Simulation summary

Task: estimate the ωB97M-V/SMD//B3LYP-D4 result for the second intermediate in the aqueous cleavage of the Si-O bond of Si(OH)3-OH by water (helped by NH3) (3 further explicit waters, etchant at 1 mol/L, associative path; at this point: adduct).
Answer: Wiberg bond order (WBO) of the silicon–oxygen bond to the leaving group 0.55, central Si atomic charge (IAO) 1.86 e and partial charge on the leaving oxygen from intrinsic atomic orbital analysis -0.91 e

Task: estimate the ωB97M-V/SMD//B3LYP-D4 result for the second intermediate in the aqueous cleavage of the Si-O bond of Si(OH)3-OSn(OH)3 (a cluster model of a silicate of Sn) by water (3 further explicit waters, in pure water, associative path; at this point: adduct).
Answer: Wiberg bond order (WBO) of the silicon–oxygen bond to the leaving group 0.42, central Si atomic charge (IAO) 1.88 e and partial charge on the leaving oxygen from intrinsic atomic orbital analysis -0.84 e